DFT results

1. P-6m2 WC(10-10) on P63/mmc Ho(10-10): r2SCAN+rVV10 work of separation 3.88 J/m^2, shortest interatomic distance across the interface 2.43 Å, interfacial contact potential 1.90 eV
2. hexagonal LiPd(0001)/orthorhombic KO(111) junction, lattice match 2: r2SCAN+rVV10 (remark: this method failed a lab check: work of separation) work of separation 0.571 J/m^2
3. hexagonal Nb₂AlC(0001)/monoclinic Nb₂O₅(100) junction: r2SCAN+rVV10 shortest interatomic distance across the interface 1.97 Å, potential step due to the interface dipole -0.691 eV
4. Bi₂Pt₂O₇ pyrochlore: r²SCAN density ρ 10.79 g/cm3, energy relative to competing phases 11 meV per atom, cohesive energy 4.23 eV/atom